Q: What does PBEsol (partly with r2SCAN force constants) + T-matrix and Boltzmann transport give for lithium incorporated on the carbon sublattice in 4H-silicon carbide (4H, C(k) site, q = +1, off-center Li (vacancy-interstitial-like), no phonon-carrier scattering, orientational average) (remark: the same calculation in r2SCAN missed its lab check on dopants that give free carriers; the defect's scattering is probably a little low; from a small supercell, whose images affect the defect strongly; sensitive to a small gap between the defect's levels)?
A: The lattice thermal conductivity at 300 K (1e17 defects/cm³) is 422 W/(m K), the lattice thermal conductivity at 300 K (1e18 defects/cm³) is 393 W/(m K), the lattice thermal conductivity at 300 K (1e19 defects/cm³) is 280 W/(m K) and the lattice thermal conductivity at 300 K (1e20 defects/cm³) is 126 W/(m K).